DFT results

WCs2SBr5 (I4mm), nitrogen replacing sulfur, 1 in 4 | r2SCAN+SOC (remark: doubtful: it includes the strain energy of another functional's geometry) | ΔE_sub 0.54 eV
chalcopyrite cadmium silicon phosphide, nitrogen replacing phosphorus, 1 in 16 | HSE06 (remark: doubtful: it includes the strain energy of another functional's geometry) | ΔE_sub 0.34 eV
Bi3AsSe3 (P21/m), (010) surface, 4.2 Å film | r2SCAN | ionization potential (IP) 5.33 eV
Sc3Au2Cu (P4/mmm), (110) surface, 7.0 Å film | HSE12s | vacuum work function 3.63 eV